DFT results

Q: What does HSE give for nickel manganese sulfide (NiMnS₂) [P6₃mc]?
A: The magnetization M is 0.8 μB per atom.

Task: estimate the r²SCAN result for U2Co2Sn [Pbam].
Answer: G-modulus 29 GPa and modulus of elasticity 79 GPa